Calculated properties

formula & symmetry & theory & remark & energy of mixing ΔE_mix (reference states: TaN and TaC, both in space group P-62m) [meV atom⁻¹] \\
\hline
C5NTa6 & Amm2, no. 38 & vdW-DF-C09 & doubtful: it includes the strain energy of another functional's geometry & -20.50 \\